Computed values

strontium zirconate in R-3 | DFT (PBEsol) (remark: doubtful: two programs disagree under PBEsol) | lattice thermal conductivity κL along c at room temperature 5.810 W/m·K; vs observed: SrZrO3 (Pnma): thermal conductivity = 0.0226 W/(cm K) (ceramic, 298.2 K, 88% dense)
Ba2 O1 S3 Sn1 in Immm | r2SCAN meta-GGA | computed bandgap energy 1.07 eV
barium aluminum tantalate in Fm-3m | DD-PBE0 | computed minimum direct band gap 5.508 eV
Sr2LaFeO6 (strontium lanthanum iron oxide) in Fm-3m, keeping the Ba2LaFeO6 lattice | r2SCANh | magnetic moment per atom 0.30 μ_B/atom
BaCaAs2 (barium calcium arsenide) in P-6m2, +2% axial strain in the [1-100] direction | HSEsol+SOC | mean atomic volume 30.8 A^3/atom
intermetallic Co2MnIn in Fm-3m | r2SCAN+rVV10 | N(E) within ~0.2 eV of EF 0.997 states/eV per atom | mean magnitude of the group velocity on the Fermi surface 2.933 10⁵ m/s | spin polarization ratio near the Fermi energy -56.18 % | largest local spin magnetic moment μ_spin 3.448 Bohr magnetons
As1 Ga1 In4 Sb4 in Imm2 | r2SCAN meta-GGA | mean atomic volume 32.5 A^3/atom
NaAgBe2Sb2 in C2/m | HSE06 hybrid DFT | computed bandgap energy 0.80 eV
Cu2 Ge1 Hg1 S2 Te2 in C2, -2% (010) biaxial strain | DFT (PBEsol) | E_strained − E_unstrained 4.093 meV per atom | half-trace of the in-plane stress tensor (compression negative) -1.417 GPa
intermetallic BaRu in P6_3/mmc | r2SCAN meta-GGA | mass per unit volume 6.655 g/cm^3 | average nearest-neighbor distance ⟨dNN⟩ 2.841 Å | lattice parameter c 4.690 Å | mean distance d_avg of the 2 nearest atoms from the Ru site 2.345 Å
GaAl2BP4 in R3m | r2SCAN+SOC | E_form -0.43 eV atom⁻¹
MgHgTe2 (magnesium mercury telluride) in Pmn2_1 | r2SCAN meta-GGA | effective mass of electrons 0.11 m0
Al2 B1 Ga1 N4 in I-4 | TM | effective mass of electrons 0.47 m0
Rb2NaScCl6 (rubidium sodium scandium chloride) in Fm-3m, keeping the Rb2NaAlCl6 lattice | HSEsol | computed minimum direct band gap 5.520 eV | median photon energy hν for optical transitions 11.59 eV
Sr2K3TlO4 in Cm | GW (G0W0 from PBEsol) | computed bandgap energy 2.47 eV
Cl2 Cs2 F4 Ti1 in C2/m | DFT (PBEsol) (remark: doubtful) | mean atomic volume 26.5 A^3/atom